Calculated properties

Calculations on a (100)-oriented orthorhombic Ni₂Sc₂Si surface in Immm, No. 71 (d_slab = 7.8 Å) with r2SCAN+rVV10 yield a calculated electronic band gap of 0.00 eV.
Calculations on cubic HfSb in P2₁3, No. 198 with HISS yield a near-Fermi-level density of states (DOS, window half-width ≈ 0.4 eV) of 0.311 states/eV per atom.
With DFT (r2SCAN), we obtain for a neutral Sn vacancy (V(Sn)) (5-fold site) in triclinic Sn₃CuAu in P1̄, No. 2 (30-atom supercell) a near-Fermi-level density of states (DOS, window half-width ≈ 0.4 eV) of 0.403 states/eV per atom.
With vdW-DF2, we obtain for a neutral vanadium-on-Mo antisite (site 2 of 3) in rhombohedral Mo₇V in R3̄m, No. 166 (32-atom supercell) a near-Fermi-level density of states (DOS, window half-width ≈ 0.4 eV) of 0.592 states/eV per atom.
Calculations on a neutral Se interstitial in Zn7Se5Te2 in R3m (42-atom cell) with hybrid DFT (HSE06) yield a calculated maximum bandgap in the neighbourhood of the Fermi energy of 1.539 eV and a calculated occupied-unoccupied gap of 1.539 eV.
With hybrid DFT (HSE06), we obtain for a (100)-oriented orthorhombic In₂AgNi surface in Imm2, No. 44 (d_slab = 8.8 Å) a work function Φ of 4.02 eV.
Calculations on a neutral Se vacancy (site 1 of 2) in KBiSe2 in R3m (28-atom cell, from the pure elements) with PBEsol+D3 (remark: doubtful: it includes the strain energy of another functional's geometry) yield a defect formation enthalpy ΔHf of 2.42 eV.
Calculations on a (101̄0)-oriented hexagonal Al₃IrTa₂ surface in P6₃/mmc, No. 194 (d_slab = 8.9 Å) with DFT-PBEsol yield a near-Fermi-level density of states (DOS, window half-width ≈ 0.2 eV) of 0.462 states/eV per atom.
Calculations on Cd substituting for In (site 2 of 3) in ScIn6AlN8 in C2/m (1 in 12) with hybrid DFT (HSE06) (remark: doubtful) yield a net spin magnetic moment per cell of 1 Bohr magnetons.
Calculations on a (100)-oriented tetragonal CuPd₂Ta surface in I4/mmm, No. 139 (d_slab = 5.8 Å) with DFT (r2SCAN) yield a surface energy of 2.37 J m-2.
With PBEsol+DMFT, we obtain for tetragonal AlCo₃ in I4/mmm, No. 139 a largest screened d-shell local moment in the paramagnetic phase of 1.475 Bohr magnetons, a highest instantaneous on-site magnetic moment of the d electrons of 1.816 Bohr magnetons and a quasiparticle mass enhancement factor m*/mb of 3.651.
Calculations on rhombohedral BiCs₃Te₃ in R3m, No. 160 with B3LYP yield a calculated electronic band gap of 2.10 eV.
With PBEsol+SOC, we obtain for triclinic CrSr₂BaF₈ in P1̄, No. 2 a maximum spin magnetic moment on a single atom of 3.638 Bohr magnetons and a maximum on-site orbital magnetic moment (absolute value) of 0.022 Bohr magnetons.
Calculations on a neutral S vacancy (V(S)) in orthorhombic ordered BeHgS₀.₅Te₁.₅ in Pmm2, No. 25 (32-atom supercell) with r2SCAN+D4 yield a net spin magnetic moment per cell of 0.000 Bohr magnetons and a maximum spin magnetic moment on a single atom of 0.000 Bohr magnetons.
Calculations on a (112̄0)-oriented rhombohedral ordered Ga₀.₆Al₀.₄P₀.₈Sb₀.₂ surface in R3m, No. 160 (d_slab = 7.9 Å) with SCAN+rVV10 (remark: doubtful: it includes the strain energy of another functional's geometry) yield a surface energy of 0.86 J m-2.
With PBE0, we obtain for Si substituting for N in MgHfN2 in R-3m (1 in 14) (remark: doubtful: a hybrid seldom loses a moment, so this one has probably kept a false state from its start) a calculated maximum bandgap in the neighbourhood of the Fermi energy of 0.867 eV, a calculated occupied-unoccupied gap of 0.000 eV, a net spin magnetic moment per cell of 0.000 Bohr magnetons and a maximum spin magnetic moment on a single atom of 0.000 Bohr magnetons.